[r2SCAN] Y₃PS₆ [Cmc2₁]: per-atom electron population of the occupied Y(4d) states = 1.7, per-atom electron population of the occupied P(3p) states = 2.8, per-atom electron population of the occupied S(3p) states = 4.7, centroid of the occupied S 3p PDOS (E_VBM = 0) = -2.62 eV
[r2SCAN+rVV10] Sr2PtBr8 [C2/m]: per-atom electron population of the occupied Pt(5d) states = 8.3, centroid of the occupied Pt 5d PDOS (E_VBM = 0) = -3.47 eV, per-atom electron population of the occupied Br(4p) states = 5.5, centroid of the occupied Br 4p PDOS (E_VBM = 0) = -1.52 eV
[r2SCAN] intermetallic VMo₄ [R3̄m]: per-atom electron population of the occupied V(3d) states = 3.8, occupied V 3d band center relative to the Fermi level = -1.91 eV, per-atom electron population of the occupied Mo(4d) states = 5.2, occupied Mo 4d band center relative to the Fermi level = -2.75 eV
[r2SCAN+U] thallium strontium iron oxide (TlSr₄Fe₂O₉) [Fmm2]: per-atom electron population of the occupied Tl(6s) states = 0.9, occupied Tl 6s band center relative to the Fermi level = -5.45 eV, per-atom electron population of the occupied Tl(6p) states = 0.8, occupied Tl 6p band center relative to the Fermi level = -2.66 eV, per-atom electron population of the occupied Fe(3d) states = 5.7, occupied Fe 3d band center relative to the Fermi level = -6.05 eV
[r2SCAN] intermetallic BaGa₃ [P6₃/mmc]: per-atom electron population of the occupied Ba(5p) states = 5.9, occupied Ba 5p band center relative to the Fermi level = -13.54 eV, per-atom electron population of the occupied Ga(4s) states = 1.3, occupied Ga 4s band center relative to the Fermi level = -5.36 eV, per-atom electron population of the occupied Ga(4p) states = 2.2, occupied Ga 4p band center relative to the Fermi level = -2.88 eV
[r2SCAN] TaRu5 [P-62m]: per-atom electron population of the occupied Ta(5d) states = 3.8, occupied Ta 5d band center relative to the Fermi level = -2.73 eV, per-atom electron population of the occupied Ru(4d) states = 7.2, occupied Ru 4d band center relative to the Fermi level = -2.86 eV
[r2SCAN] titanium cobalt nickel germanide (TiCoNiGe) [I4̄m2]: per-atom electron population of the occupied Ge(4s) states = 1.4, occupied Ge 4s band center relative to the Fermi level = -10.23 eV, per-atom electron population of the occupied Ge(4p) states = 3.3, occupied Ge 4p band center relative to the Fermi level = -4.54 eV
[r2SCAN+rVV10] CrTa2Te6 [C2/m]: per-atom electron population of the occupied Te(5p) states = 4.2, occupied Te 5p band center relative to the Fermi level = -3.04 eV
[r2SCAN] yttrium gallium oxide (YGaO₃) [C2/c]: per-atom electron population of the occupied Y(4d) states = 1.1, centroid of the occupied Y 4d PDOS (E_VBM = 0) = -2.38 eV, per-atom electron population of the occupied Ga(4s) states = 0.5, centroid of the occupied Ga 4s PDOS (E_VBM = 0) = -5.28 eV, per-atom electron population of the occupied Ga(4p) states = 0.8, centroid of the occupied Ga 4p PDOS (E_VBM = 0) = -3.02 eV
[r2SCAN] La2Ag3Zn4In [P-4m2]: per-atom electron population of the occupied Zn(3d) states = 10, occupied Zn 3d band center relative to the Fermi level = -7.39 eV, per-atom electron population of the occupied In(5s) states = 1.4, occupied In 5s band center relative to the Fermi level = -5.66 eV, per-atom electron population of the occupied In(5p) states = 2.9, occupied In 5p band center relative to the Fermi level = -2.44 eV
[r2SCAN+U+rVV10] cesium potassium manganese chloride (Cs₂KMn₃Cl₉) [R3m]: per-atom electron population of the occupied Cs(5p) states = 6.0, centroid of the occupied Cs 5p PDOS (E_VBM = 0) = -6.67 eV, per-atom electron population of the occupied K(3p) states = 6.0, centroid of the occupied K 3p PDOS (E_VBM = 0) = -12.65 eV, per-atom electron population of the occupied Mn(3d) states = 5.2, centroid of the occupied Mn 3d PDOS (E_VBM = 0) = -2.77 eV
[r2SCAN] BaLaAl4 [F-43m]: per-atom electron population of the occupied Al(3p) states = 2.2, occupied Al 3p band center relative to the Fermi level = -2.62 eV
[r2SCAN] Ir5Zn2GeB2 [P4/mbm]: per-atom electron population of the occupied Ge(4p) states = 2.9, occupied Ge 4p band center relative to the Fermi level = -5.58 eV, per-atom electron population of the occupied B(2p) states = 2.6, occupied B 2p band center relative to the Fermi level = -5.93 eV
[r2SCAN] intermetallic Sc₃CoGa₃ [C2/m]: per-atom electron population of the occupied Sc(3d) states = 1.7, occupied Sc 3d band center relative to the Fermi level = -1.54 eV, per-atom electron population of the occupied Co(3d) states = 7.8, occupied Co 3d band center relative to the Fermi level = -1.87 eV, per-atom electron population of the occupied Ga(4s) states = 1.2, occupied Ga 4s band center relative to the Fermi level = -6.55 eV
[r2SCAN] TbBi2O4I [P4/mmm]: per-atom electron population of the occupied O(2p) states = 5.0, centroid of the occupied O 2p PDOS (E_VBM = 0) = -2.70 eV, per-atom electron population of the occupied I(5p) states = 5.5, centroid of the occupied I 5p PDOS (E_VBM = 0) = -1.48 eV
[r2SCAN] Sr₂(CN₂)Cl₂ [C2/m]: per-atom electron population of the occupied C(2p) states = 1.9, centroid of the occupied C 2p PDOS (E_VBM = 0) = -4.21 eV, per-atom electron population of the occupied N(2p) states = 4.1, centroid of the occupied N 2p PDOS (E_VBM = 0) = -2.36 eV, per-atom electron population of the occupied Cl(3p) states = 5.8, centroid of the occupied Cl 3p PDOS (E_VBM = 0) = -2.37 eV